First-principles data

Formula, Space group, Case, Functional, Remark, Substitutional energy [eV]
monoclinic AlNbO4, C2/m, "Ta substituting for Al, 1 in 6", PBEsol, -, 2.5
TaNbN2, P321, "F substituting for N (next to 2 Nb and 3 Ta), 1 in 18", PBEsol, -, 2.1
Ta15Nb, "Cmmm, no. 65", "Ti_Ta center (site 2 of 7), 1 in 45", HSE06, -, 0.3
ScFeAl5, P4/mmm, "Mo substituting for Fe, 1 in 4", OFR2, -, 1.6
Zn2SnSiP4, "I-4, no. 82", "As_P center, 1 in 16", SCAN+rVV10, doubtful: it includes the strain energy of another functional's geometry, 0.2
1T-NbSe2, "P-3m1, no. 164", "Ni_Nb center, 1 in 9", rVV10, -, 2.0
RhNbSe2Te2, "Pm, no. 6", "Sb_Se center (next to 2 Nb and 1 Rh), 1 in 8", rev-vdW-DF2, -, 1.2
FeSi, "Pm-3m, no. 221", "Ga_Si center, 1 in 16", PET-OMat-S (machine-learned potential), -, 0.8
pyrite-type ZnO2, -, "Al_Zn center, 1 in 16", PBEsol, -, -1.9
InAlO2, "R-3m, no. 166", "Ti_Al center, 1 in 7", revTPSS, doubtful: it includes the strain energy of another functional's geometry, 0.3
Sr4Mg3, "Cmmm, no. 65", "Cu_Mg center, 1 in 12", PBEsol, -, 0.9
InAl2NAs2, Cm, "O substituting for N, 1 in 6", HSE06, -, -2.8